Relaxed structures from a DFT study of Co on Zn's site in ZnS (F-43m)

They can include metastable forms and reference structures, such as a clean host or a free molecule. Learned potentials proposed many of the starting structures, and made any amorphous part.

A periodic cell (CoS108Zn107, charge -1, net moment 2 μB), relaxed in HSE06:
216
Lattice="0 16.1704 0 -16.1704 0 0 0 0 16.1704" pbc="T T T"
Zn -10.797 0.002 -0.001
Zn -5.374 -0.001 0.001
Zn -13.503 2.667 0.02
Zn -8.085 2.692 -0.001
Zn -10.784 5.387 0
Zn 0.002 5.373 -0.001
Zn -13.479 8.085 -0.001
Zn -2.692 8.085 -0.001
Zn -5.397 10.773 0
Zn -0.001 10.797 0.001
Zn -8.085 13.479 -0.001
Zn -2.695 13.475 0.013
Co -0.086 16.084 0.086
S -14.847 1.323 1.299
S -9.434 1.347 1.346
S -4.035 1.351 1.345
S -12.125 4.045 1.343
S -6.737 4.043 1.347
S -1.346 4.036 1.346
S -14.823 6.736 1.346
S -9.433 6.737 1.347
S -4.041 6.737 1.348
S -12.128 9.433 1.347
S -6.744 9.426 1.349
S -1.347 9.435 1.347
S -14.819 12.135 1.345
S -9.433 12.129 1.348
S -4.06 12.11 1.349
S -12.134 14.824 1.346
S -6.735 14.823 1.347
S -1.402 14.768 1.402
Zn -13.511 0.037 2.652
Zn -8.085 0.001 2.692
Zn -16.134 2.659 2.652
Zn -10.789 2.694 2.691
Zn -5.38 2.689 2.686
Zn -13.476 5.381 2.691
Zn -8.086 5.387 2.693
Zn -2.685 5.379 2.685
Zn -10.783 8.085 2.693
Zn -5.389 8.082 2.694
Zn 0.001 8.085 2.692
Zn -13.481 10.79 2.686
Zn -8.088 10.781 2.694
Zn -2.696 10.784 2.696
Zn -10.792 13.485 2.685
Zn -5.387 13.474 2.696
Zn -0.013 13.476 2.695
Zn -2.695 16.157 2.695
S -12.13 1.344 4.039
S -6.737 1.35 4.042
S -1.345 1.351 4.035
S -14.826 4.04 4.039
S -9.433 4.042 4.042
S -4.042 4.043 4.042
S -12.128 6.737 4.042
S -6.739 6.736 4.043
S -1.348 6.737 4.041
S -14.821 9.433 4.042
S -9.434 9.432 4.043
S -4.045 9.429 4.045
S -12.127 12.129 4.042
S -6.742 12.125 4.045
S -14.819 14.825 4.035
S -9.433 14.822 4.041
S -1.349 12.11 4.06
S -4.06 14.821 4.06
Zn -10.786 0.002 5.383
Zn -5.397 0 5.397
Zn -0.001 -0.001 5.374
Zn -13.477 2.693 5.38
Zn -8.086 2.694 5.387
Zn -2.686 2.689 5.38
Zn -16.168 5.384 5.383
Zn -10.782 5.388 5.387
Zn -5.388 5.386 5.388
Zn -13.476 8.085 5.387
Zn -8.086 8.084 5.389
Zn -2.694 8.082 5.389
Zn -10.784 10.783 5.388
Zn -5.39 10.78 5.39
Zn 0 10.773 5.397
Zn -13.481 13.484 5.38
Zn -8.088 13.476 5.389
Zn -2.696 13.474 5.387
S -14.824 1.347 6.734
S -9.433 1.347 6.736
S -4.042 1.35 6.738
S -12.128 4.042 6.736
S -6.738 4.042 6.738
S -1.347 4.043 6.737
S -14.823 6.737 6.736
S -9.433 6.737 6.737
S -4.043 6.736 6.739
S -12.128 9.433 6.738
S -6.739 9.431 6.739
S -1.349 9.426 6.744
S -14.821 12.129 6.738
S -9.434 12.127 6.739
S -4.045 12.125 6.742
S -12.128 14.823 6.737
S -6.744 14.821 6.744
S -1.347 14.823 6.735
Zn -13.479 0.001 8.085
Zn -8.088 0.002 8.088
Zn -2.692 0.001 8.085
Zn -10.782 2.695 8.083
Zn -5.387 2.694 8.086
Zn 0.001 2.692 8.085
Zn -13.476 5.389 8.083
Zn -8.085 5.389 8.085
Zn -2.693 5.387 8.086
Zn -16.168 8.082 8.089
Zn -10.781 8.086 8.085
Zn -5.389 8.085 8.086
Zn -13.476 10.783 8.086
Zn -8.086 10.781 8.086
Zn -2.694 10.781 8.088
Zn -10.783 13.477 8.086
Zn -5.389 13.476 8.088
Zn 0.001 13.479 8.085
S -12.126 1.349 9.43
S -6.736 1.347 9.433
S -1.346 1.347 9.434
S -14.821 4.044 9.43
S -9.431 4.043 9.432
S -4.041 4.042 9.433
S -12.127 6.739 9.432
S -6.737 6.737 9.433
S -1.347 6.737 9.433
S -14.823 9.434 9.433
S -9.433 9.433 9.433
S -4.043 9.432 9.435
S -12.128 12.129 9.433
S -6.739 12.127 9.435
S -1.348 12.129 9.433
S -14.823 14.824 9.434
S -9.433 14.823 9.433
S -4.041 14.822 9.433
Zn -10.784 0 10.784
Zn -5.383 0.002 10.786
Zn 0.002 0.002 10.797
Zn -13.48 2.69 10.786
Zn -8.083 2.695 10.782
Zn -2.691 2.694 10.789
Zn -10.781 5.389 10.781
Zn -5.387 5.388 10.782
Zn 0 5.387 10.784
Zn -13.476 8.087 10.782
Zn -8.085 8.086 10.781
Zn -2.693 8.085 10.783
Zn -16.168 10.787 10.786
Zn -10.782 10.783 10.782
Zn -5.388 10.783 10.784
Zn -13.476 13.479 10.789
Zn -8.086 13.477 10.783
Zn -2.685 13.485 10.792
S -9.43 1.349 12.127
S -4.039 1.344 12.13
S -14.818 1.352 12.128
S -12.125 4.045 12.125
S -6.735 4.042 12.128
S -1.343 4.045 12.125
S -14.821 6.74 12.127
S -9.431 6.739 12.127
S -4.041 6.737 12.128
S -12.128 9.435 12.128
S -6.738 9.433 12.128
S -1.347 9.433 12.128
S -14.826 12.132 12.13
S -9.433 12.129 12.128
S -4.042 12.129 12.128
S -12.125 14.827 12.125
S -6.737 14.823 12.128
S -1.346 14.824 12.135
Zn -8.085 0.001 13.479
Zn -2.652 0.037 13.512
Zn -10.786 2.69 13.48
Zn -5.38 2.693 13.477
Zn -0.02 2.667 13.503
Zn -13.48 5.384 13.48
Zn -8.083 5.389 13.476
Zn -2.691 5.381 13.476
Zn -10.782 8.087 13.476
Zn -5.387 8.085 13.476
Zn 0.001 8.085 13.479
Zn -13.477 10.791 13.477
Zn -8.086 10.783 13.476
Zn -2.686 10.79 13.481
Zn -16.134 13.518 13.512
Zn -10.789 13.479 13.476
Zn -5.38 13.484 13.481
Zn -13.503 16.151 13.503
S -6.734 1.347 14.824
S -1.299 1.323 14.847
S -12.128 1.352 14.818
S -14.818 4.043 14.818
S -9.43 4.044 14.821
S -4.039 4.04 14.826
S -12.126 6.74 14.821
S -6.736 6.737 14.823
S -1.346 6.736 14.823
S -14.824 9.436 14.824
S -9.433 9.434 14.823
S -4.042 9.433 14.821
S -12.13 12.132 14.826
S -6.737 12.129 14.821
S -1.345 12.135 14.82
S -9.434 14.824 14.823
S -4.035 14.825 14.82
S -14.847 14.871 14.847
Zn -2.652 2.659 16.134
Zn -13.511 13.518 16.134
Zn -5.383 5.384 16.168
Zn -8.088 8.082 16.169
Zn -10.786 10.787 16.168

A periodic cell (CoS108Zn107, net moment 3 μB), relaxed in HSE06:
216
Lattice="0 16.1704 0 -16.1704 0 0 0 0 16.1704" pbc="T T T"
Zn -10.781 0 0
Zn -5.39 0 0
Co 0 0 0
Zn -13.478 2.692 0.001
Zn -8.085 2.695 0
Zn -2.692 2.692 -0.001
Zn -10.781 5.389 0
Zn -5.389 5.389 0
Zn 0 5.39 0
Zn -13.475 8.085 0
Zn -8.085 8.085 0
Zn -2.695 8.085 0
Zn -10.781 10.781 0
Zn -5.389 10.781 0
Zn 0 10.78 0
Zn -13.478 13.478 -0.001
Zn -8.085 13.475 0
Zn -2.692 13.478 0.001
S -14.832 1.338 1.338
S -9.433 1.347 1.347
S -4.042 1.347 1.347
S -12.13 4.041 1.347
S -6.737 4.042 1.347
S -1.347 4.042 1.347
S -14.823 6.738 1.347
S -9.433 6.737 1.347
S -4.042 6.737 1.347
S -12.128 9.433 1.347
S -6.737 9.433 1.347
S -1.347 9.433 1.347
S -14.823 12.128 1.347
S -9.433 12.128 1.347
S -4.041 12.13 1.347
S -12.128 14.823 1.347
S -6.738 14.823 1.347
S -1.337 14.833 1.338
Zn -13.478 0.001 2.692
Zn -8.085 0 2.695
Zn -2.692 -0.001 2.692
Zn -10.781 2.695 2.695
Zn -5.39 2.695 2.695
Zn 0.001 2.692 2.692
Zn -13.476 5.39 2.695
Zn -8.085 5.39 2.695
Zn -2.695 5.389 2.695
Zn -10.78 8.085 2.695
Zn -5.39 8.085 2.695
Zn 0 8.085 2.695
Zn -13.476 10.781 2.695
Zn -8.085 10.78 2.695
Zn -2.695 10.781 2.695
Zn -10.781 13.476 2.695
Zn -5.39 13.476 2.695
Zn -0.001 13.478 2.692
S -12.13 1.347 4.041
S -6.737 1.347 4.042
S -1.347 1.347 4.042
S -14.823 4.041 4.041
S -9.433 4.042 4.042
S -4.042 4.042 4.042
S -12.128 6.737 4.042
S -6.738 6.738 4.042
S -1.347 6.737 4.042
S -14.823 9.433 4.042
S -9.433 9.433 4.042
S -4.042 9.433 4.042
S -12.128 12.128 4.042
S -6.737 12.128 4.042
S -1.347 12.13 4.041
S -14.823 14.823 4.042
S -9.433 14.823 4.042
S -4.041 14.823 4.041
Zn -10.781 0 5.389
Zn -5.389 0 5.389
Zn 0 0 5.39
Zn -13.476 2.695 5.39
Zn -8.085 2.695 5.39
Zn -2.695 2.695 5.39
Zn -10.78 5.39 5.39
Zn -5.39 5.39 5.39
Zn 0 5.389 5.389
Zn -13.476 8.085 5.39
Zn -8.085 8.085 5.39
Zn -2.695 8.085 5.39
Zn -10.78 10.78 5.39
Zn -5.39 10.78 5.39
Zn 0 10.781 5.389
Zn -13.476 13.476 5.39
Zn -8.085 13.475 5.39
Zn -2.695 13.476 5.39
S -14.823 1.347 6.738
S -9.433 1.347 6.737
S -4.042 1.347 6.737
S -12.128 4.042 6.737
S -6.738 4.042 6.738
S -1.347 4.042 6.737
S -14.823 6.737 6.737
S -9.433 6.738 6.738
S -4.042 6.738 6.738
S -12.128 9.433 6.738
S -6.738 9.433 6.738
S -1.347 9.433 6.737
S -14.823 12.128 6.737
S -9.433 12.128 6.738
S -4.042 12.128 6.737
S -12.128 14.823 6.737
S -6.737 14.823 6.737
S -1.347 14.823 6.738
Zn -13.475 0 8.085
Zn -8.085 0 8.085
Zn -2.695 0 8.085
Zn -10.781 2.695 8.085
Zn -5.39 2.695 8.085
Zn 0 2.695 8.085
Zn -13.476 5.39 8.085
Zn -8.085 5.39 8.085
Zn -2.695 5.39 8.085
Zn -10.78 8.085 8.085
Zn -5.39 8.085 8.085
Zn 0 8.085 8.085
Zn -13.476 10.78 8.085
Zn -8.085 10.78 8.085
Zn -2.695 10.78 8.085
Zn -10.781 13.475 8.085
Zn -5.39 13.475 8.085
Zn 0 13.475 8.085
S -12.128 1.347 9.433
S -6.737 1.347 9.433
S -1.347 1.347 9.433
S -14.823 4.042 9.433
S -9.433 4.042 9.433
S -4.042 4.042 9.433
S -12.128 6.738 9.433
S -6.738 6.738 9.433
S -1.347 6.737 9.433
S -14.823 9.433 9.433
S -9.433 9.433 9.433
S -4.042 9.433 9.433
S -12.128 12.128 9.433
S -6.738 12.128 9.433
S -1.347 12.128 9.433
S -14.823 14.823 9.433
S -9.433 14.823 9.433
S -4.042 14.823 9.433
Zn -10.781 0 10.781
Zn -5.389 0 10.781
Zn 0 0 10.781
Zn -13.476 2.695 10.781
Zn -8.085 2.695 10.781
Zn -2.695 2.695 10.781
Zn -10.78 5.39 10.78
Zn -5.39 5.39 10.78
Zn 0 5.389 10.781
Zn -13.476 8.085 10.781
Zn -8.085 8.085 10.78
Zn -2.695 8.085 10.78
Zn -10.781 10.78 10.78
Zn -5.39 10.78 10.78
Zn 0 10.781 10.781
Zn -13.476 13.476 10.781
Zn -8.085 13.475 10.78
Zn -2.695 13.476 10.781
S -14.823 1.347 12.128
S -9.433 1.347 12.128
S -4.041 1.347 12.13
S -12.128 4.042 12.128
S -6.737 4.042 12.128
S -1.347 4.041 12.13
S -14.823 6.737 12.128
S -9.433 6.738 12.128
S -4.042 6.737 12.128
S -12.128 9.433 12.128
S -6.738 9.433 12.128
S -1.347 9.433 12.128
S -14.823 12.13 12.13
S -9.433 12.128 12.128
S -4.042 12.128 12.128
S -12.13 14.823 12.13
S -6.737 14.823 12.128
S -1.347 14.823 12.128
Zn -13.478 -0.001 13.478
Zn -8.085 0 13.475
Zn -2.692 0.001 13.478
Zn -10.781 2.695 13.476
Zn -5.39 2.695 13.476
Zn -0.001 2.692 13.478
Zn -13.476 5.389 13.476
Zn -8.085 5.39 13.476
Zn -2.695 5.39 13.476
Zn -10.781 8.085 13.476
Zn -5.39 8.085 13.476
Zn 0 8.085 13.475
Zn -13.476 10.781 13.476
Zn -8.085 10.78 13.476
Zn -2.695 10.781 13.476
Zn -10.781 13.476 13.476
Zn -5.39 13.476 13.476
Zn 0.001 13.478 13.478
S -12.128 1.347 14.823
S -6.738 1.347 14.823
S -1.338 1.338 14.832
S -14.823 4.042 14.823
S -9.433 4.042 14.823
S -4.041 4.041 14.823
S -12.128 6.737 14.823
S -6.737 6.737 14.823
S -1.347 6.738 14.823
S -14.823 9.433 14.823
S -9.433 9.433 14.823
S -4.042 9.433 14.823
S -12.13 12.13 14.823
S -6.737 12.128 14.823
S -1.347 12.128 14.823
S -14.832 14.832 14.832
S -9.433 14.823 14.823
S -4.042 14.823 14.823

A periodic cell (CoS108Zn107, charge -1, net moment 2 μB), relaxed in HSE06:
216
Lattice="0 16.1704 0 -16.1704 0 0 0 0 16.1704" pbc="T T T"
Zn -5.373 0 0
Zn -13.502 2.668 0.019
Zn -10.783 5.388 -0.001
Zn -2.691 8.086 -0.002
Zn -5.397 10.774 -0.001
Zn -0.001 10.797 0
Zn -8.085 13.48 -0.002
Zn -2.695 13.476 0.012
Co -0.086 16.085 0.086
S -14.846 1.325 1.298
S -9.433 1.348 1.345
S -4.035 1.352 1.344
S -12.125 4.046 1.342
S -6.737 4.044 1.346
S -1.346 4.037 1.345
S -14.822 6.737 1.345
S -9.433 6.738 1.346
S -4.041 6.738 1.347
S -12.127 9.434 1.346
S -6.744 9.427 1.348
S -1.347 9.436 1.346
S -14.819 12.136 1.344
S -9.433 12.13 1.347
S -4.06 12.111 1.349
S -12.134 14.825 1.345
S -6.735 14.824 1.346
S -1.402 14.769 1.401
Zn -13.511 0.038 2.651
Zn -8.085 0.002 2.691
Zn -16.133 2.66 2.651
Zn -10.789 2.695 2.691
Zn -5.38 2.69 2.685
Zn -13.476 5.382 2.691
Zn -8.085 5.388 2.692
Zn -2.685 5.379 2.685
Zn -10.783 8.085 2.692
Zn -5.388 8.083 2.693
Zn 0.001 8.086 2.691
Zn -13.481 10.791 2.685
Zn -8.088 10.782 2.693
Zn -2.696 10.784 2.695
Zn -10.791 13.486 2.685
Zn -5.386 13.475 2.695
Zn -0.013 13.476 2.694
Zn -2.695 16.158 2.694
S -12.129 1.345 4.038
S -6.737 1.351 4.041
S -1.345 1.352 4.034
S -14.825 4.041 4.038
S -9.433 4.043 4.041
S -4.041 4.044 4.041
S -12.128 6.738 4.041
S -6.738 6.737 4.043
S -1.347 6.738 4.04
S -14.82 9.434 4.041
S -9.434 9.433 4.043
S -4.045 9.43 4.044
S -12.127 12.129 4.041
S -6.741 12.126 4.044
S -14.819 14.826 4.034
S -9.433 14.823 4.04
S -1.349 12.111 4.059
S -4.059 14.822 4.059
Zn -10.786 0.003 5.382
Zn -5.397 0.001 5.396
Zn -0.001 0 5.373
Zn -13.477 2.694 5.379
Zn -8.085 2.695 5.386
Zn -2.686 2.69 5.379
Zn -16.167 5.385 5.382
Zn -10.781 5.389 5.387
Zn -5.387 5.387 5.387
Zn -13.476 8.085 5.386
Zn -8.085 8.085 5.388
Zn -2.693 8.083 5.388
Zn -10.783 10.784 5.387
Zn -5.39 10.781 5.389
Zn 0.001 10.774 5.396
Zn -13.481 13.485 5.379
Zn -8.088 13.477 5.388
Zn -2.696 13.475 5.386
S -14.823 1.348 6.733
S -9.432 1.348 6.735
S -4.041 1.351 6.737
S -12.127 4.043 6.735
S -6.737 4.043 6.737
S -1.347 4.044 6.736
S -14.822 6.738 6.735
S -9.432 6.738 6.737
S -4.043 6.737 6.738
S -12.128 9.434 6.737
S -6.738 9.432 6.738
S -1.348 9.427 6.743
S -14.82 12.13 6.737
S -9.434 12.128 6.738
S -4.045 12.126 6.741
S -12.127 14.824 6.736
S -6.744 14.822 6.743
S -1.347 14.824 6.735
Zn -13.478 0.002 8.084
Zn -8.088 0.003 8.088
Zn -2.691 0.002 8.085
Zn -10.781 2.695 8.083
Zn -5.386 2.695 8.085
Zn 0.002 2.693 8.084
Zn -13.475 5.39 8.083
Zn -8.084 5.39 8.084
Zn -2.692 5.388 8.085
Zn -16.168 8.083 8.088
Zn -10.781 8.087 8.084
Zn -5.388 8.085 8.085
Zn -13.476 10.784 8.085
Zn -8.085 10.782 8.085
Zn -2.693 10.782 8.087
Zn -10.783 13.478 8.085
Zn -5.388 13.477 8.087
Zn 0.001 13.48 8.085
S -6.735 1.348 9.432
S -1.346 1.348 9.433
S -12.126 1.35 9.43
S -14.82 4.045 9.43
S -9.431 4.044 9.431
S -4.041 4.043 9.433
S -12.127 6.74 9.431
S -6.737 6.738 9.432
S -1.347 6.738 9.432
S -14.822 9.435 9.432
S -9.433 9.434 9.432
S -4.043 9.433 9.434
S -12.128 12.13 9.433
S -6.738 12.128 9.434
S -1.347 12.13 9.432
S -14.823 14.825 9.433
S -9.433 14.824 9.432
S -4.041 14.823 9.432
Zn -16.168 0.002 10.796
Zn -10.783 0.001 10.783
Zn -5.383 0.003 10.785
Zn -13.479 2.691 10.786
Zn -8.083 2.695 10.781
Zn -2.691 2.695 10.789
Zn -10.78 5.39 10.78
Zn -5.387 5.389 10.781
Zn 0.001 5.387 10.783
Zn -13.475 8.088 10.781
Zn -8.084 8.087 10.78
Zn -2.692 8.085 10.782
Zn -16.167 10.788 10.785
Zn -10.781 10.784 10.781
Zn -5.387 10.784 10.783
Zn -13.476 13.48 10.788
Zn -8.085 13.478 10.782
Zn -2.685 13.486 10.791
S -4.038 1.345 12.129
S -14.818 1.353 12.127
S -9.43 1.35 12.126
S -12.125 4.046 12.124
S -6.735 4.043 12.127
S -1.342 4.046 12.125
S -14.82 6.741 12.126
S -9.431 6.74 12.127
S -4.041 6.738 12.127
S -12.127 9.436 12.127
S -6.737 9.434 12.128
S -1.347 9.434 12.127
S -14.825 12.133 12.129
S -9.433 12.13 12.127
S -4.041 12.129 12.127
S -12.125 14.828 12.125
S -6.737 14.824 12.127
S -1.346 14.825 12.134
Zn -8.084 0.002 13.478
Zn -2.652 0.038 13.511
Zn -10.786 2.691 13.479
Zn -5.379 2.694 13.476
Zn -0.019 2.668 13.503
Zn -13.479 5.385 13.479
Zn -8.083 5.39 13.475
Zn -2.691 5.382 13.476
Zn -10.781 8.088 13.475
Zn -5.386 8.085 13.475
Zn 0.002 8.086 13.478
Zn -13.477 10.791 13.476
Zn -8.085 10.784 13.475
Zn -2.686 10.791 13.48
Zn -16.133 13.519 13.511
Zn -10.789 13.48 13.476
Zn -5.38 13.485 13.48
Zn -13.503 16.151 13.503
S -6.734 1.348 14.823
S -1.298 1.324 14.846
S -12.127 1.353 14.817
S -14.818 4.044 14.817
S -9.43 4.045 14.82
S -4.038 4.041 14.825
S -12.126 6.741 14.82
S -6.735 6.738 14.822
S -1.346 6.737 14.822
S -14.823 9.437 14.823
S -9.432 9.435 14.822
S -4.041 9.434 14.82
S -12.129 12.133 14.825
S -6.737 12.13 14.82
S -1.345 12.136 14.819
S -9.433 14.825 14.822
S -4.035 14.826 14.819
S -14.847 14.872 14.846
Zn -2.652 2.66 16.133
Zn -13.511 13.519 16.133
Zn -10.797 0.002 16.168
Zn -8.084 2.693 16.169
Zn -16.168 5.374 16.168
Zn -5.383 5.385 16.167
Zn -13.478 8.086 16.169
Zn -8.088 8.083 16.168
Zn -10.786 10.788 16.167
